DFT results

We ran r2SCAN+D3(BJ)-ATM on ordered Cd0.2Zn0.8Se0.8Te0.2 (Cm) and found that its effective mass of electrons is 0.11 m0.